1. otherwise H-saturated Si(110) surface, band of the bend of SiH bonded to Ge (mixed with the bend of SiH bonded to three Si; one mode per cell) at the reacting site after the step SiH3* → SiH* + H2(g) (at two bonded surface atoms (Ge-SiH3 and Ge-H)), in-plane cell area of 1.3 nm²: r2SCAN+rVV10 (remark: not checked against measurements; the product may have lower forms) infrared intensity I$_⊥$ (per cell, field perpendicular to the surface plane) 3.0 km/mol
2. α-cristobalite SiO$_2$(101) surface with 4.9 single silanol groups per nm², band of the bend of OH bonded to Si (mixed with the Si-O stretch of OH bonded to Si; the higher in wavenumber of 2 such; one mode per cell) at the reacting site before the step O-HfCl3* + NH3 → O-HfCl2(NH2)* + HCl (earlier: HfCl4 binds at O-H and loses Cl as HCl), in-plane cell area of 1.6 nm²: GGA-PBEsol (remark: not checked against measurements) infrared intensity I$_⊥$ (per cell, field perpendicular to the surface plane) 57 km/mol
3. β-Si$_3$N$_4$(0001) with 6.0 NH$_2$/nm² and 6.0 NH/nm², band of the less bonded N-H stretch of hydrogen-bonded NH2 bonded to Hf and Si (one mode per cell) at the reacting site before the step N-HfCl3* + NH3 → N-HfCl2(NH2)* + HCl (earlier: HfCl4 binds at N-H and loses Cl as HCl), in-plane cell area of 1.5 nm²: rev-vdW-DF2 (remark: not checked against measurements) infrared intensity I$_⊥$ (per cell, field perpendicular to the surface plane) 0.3 km/mol